Within PBE, Ni17Sc2C3 (space group R-3m) is found to have an E_form of -0.09 eV atom⁻¹.
NiMoSi (space group F-43m) (fixed NbNiSi cell) was studied in PBEsol, where its magnetization M equals 0.50 μ_B/atom.
Within PBE, AlTlH4 (space group I4/mcm) ((001) biaxial strain, ε∥ = +4.5%, ε⊥ = 0) is found to have an electron effective mass of 0.31 mₑ.
LaHfNO2 (space group Pmma) (at 6 GPa) was studied in MACE-MPA-0+D3(BJ) (machine-learned potential), where its volume equals 13.5 Å^3/atom.
Within SevenNet-l3i5 (machine-learned potential), Au2K3Rb3O2 (space group P-4m2) (remark: without LO-TO splitting) is found to have an ω_max(Γ) of 255 cm-1.
Within PBEsol, VTiO4 (space group Pmn21) ((001) plane strained biaxially by +1.5%) is found to have a maximum first-shell bond length around titanium of 2.044 angstrom and a strain perpendicular to the (001) plane of -1.864 %.
Within PBEsol, ZnNaAs (space group P4/nmm) is found to have a volume of 20.0 Å^3/atom.
PbSiSb2 (space group R3m) was studied in HSEsol, where its theoretical Eg equals 0.00 eV.
Ti4Pt3NiGe4 (space group R3m) (+3% biaxial strain in the (0001) plane, other dimensions held) was studied in mBJ, where its hole eff. mass (directional harmonic avg.) equals 0.755 mₑ.
Tl2Ti3VO9 (space group C2/m) was studied in PBE+U, where its volume equals 14.7 Å^3/atom.
ordered MoS1.5Te0.5 (space group Imm2) was studied in r2SCAN+rVV10, where its hole eff. mass (directional harmonic avg.) equals 2.447 mₑ.
Within r2SCAN, Al3PAs2 (space group P3m1) ((0001) plane strained biaxially by +1.2%) is found to have an energy relative to the unstrained structure of 3.471 meV per atom and an average in-plane normal stress (+ tensile, − compressive) of 2.101 GPa.
Within PBE+D3, a sheet of SnSSe (+1.5% biaxial strain in its plane) is found to have an electron effective mass of 0.35 mₑ.
PtNiPd2Ge4 (space group Pm) ((100) plane strained biaxially by +1.5%) was studied in PBEsol, where its maximum first-shell bond length around nickel equals 2.554 angstrom and its strain perpendicular to the (100) plane equals -1.536 %.
Within MACE-MPA-0 (machine-learned potential), GeSi7C7Sn (space group P3m1) is found to have a volume of 12.2 Å^3/atom.
GeSi5N8 (space group I-4) was studied in r2SCAN, where its electron effective mass equals 0.67 mₑ.
SnMgCu4 (space group P-6m2) (at 10 GPa) was studied in r2SCAN, where its volume equals 13.3 Å^3/atom.
AlGaLa2O6 (space group P4/mmm) (at 2.5 GPa) was studied in PET-MAD-S 1.6 (machine-learned potential), where its volume equals 11.1 Å^3/atom.
Sn2ZnMgO6 (space group Pm) was studied in PBEsol, where its cell parameter a equals 7.050 angstrom, its b equals 3.417 angstrom, its unit cell dimension c equals 9.813 angstrom, its mass per unit volume equals 5.951 g/cc, its avg. NN distance rNN equals 2.035 angstrom and its interaxial angle β in the conventional cell equals 92.73 degrees.
Within r2SCAN, Ni3Pd3CoMn (space group P-4m2) (remark: not the ground state; doubtful) is found to have an electronic DOS in a window of about ±0.2 eV centered on the Fermi energy of 0.817 states/eV per atom, a spin polarization near the Fermi level of -31.29 % and a maximum local spin moment of 3.710 μB.
Within PBEsol, Mo3Ru6Ni (space group P3m1) is found to have an electronic DOS in a window of about ±0.2 eV centered on the Fermi energy of 1.066 states/eV per atom.
A nanosheet of InBi2Sb3S9 was studied in HSE06@PBE, where its theoretical lowest direct bandgap equals 1.481 eV.
Within PBEsol, ordered Si0.5Ge0.5 (space group Cm) (ε_[100] = +1.5%, uniaxial) is found to have a volume of 23.3 Å^3/atom.
ordered Cd0.5Hg0.5Cl2 (space group C2/m) was studied in PET-OMAD-S+D3(BJ) (machine-learned potential), where its E_form equals -0.93 eV atom⁻¹.